Ag$_{6}$Au [R$\bar{3}$m, rhombohedral], P = 7.5 GPa by OFR2 -> volume 16.0 Å³ per atom
ZnTiSc$_{2}$N [P4/mmm, tetragonal], uniaxial strain ∥ [001]: -4.5% by DFT-HSE06 -> density of states within about 0.2 eV of the Fermi level 0.335 states/eV per atom
NbTaY$_{2}$Si$_{2}$ [P$\bar{4}$m2, tetragonal] by DFT-r2SCAN -> lattice constant a 4.012 Å, lattice constant c 7.737 Å, density 6.771 g/cm³, mean distance to the nearest neighbour 2.806 Å
Ge$_{2}$HgS$_{2}$Te [P$\bar{3}$m1, trigonal] by TM -> theoretical band gap 0.00 eV
SnGe4Te5 [Cm], -2% uniaxial strain along [100] by PBE0@PBE -> theoretical band gap 1.06 eV
V$_{2}$Sb [I4/mmm, tetragonal] by rSCAN -> volume 15.6 Å³ per atom
Hg$_{2}$Cd$_{3}$MgTe$_{6}$ [C2, monoclinic] by DFT-PBEsol -> hole mass (harmonic mean over directions) 0.108 m_e
MnS$_{6}$F$_{2}$ [C2/m, monoclinic] by DFT (LDA) -> net moment 0.56 μB per atom